First-principles data

* palladosilicide (palladium silicide), F interstitial (F_i): r2SCAN meta-GGA F binding energy (one added atom) 1.35 eV, relaxation volume of one F interstitial 15.2 Å³, change in the cell's net magnetic moment due to a single fluorine interstitial 0.00 μ_B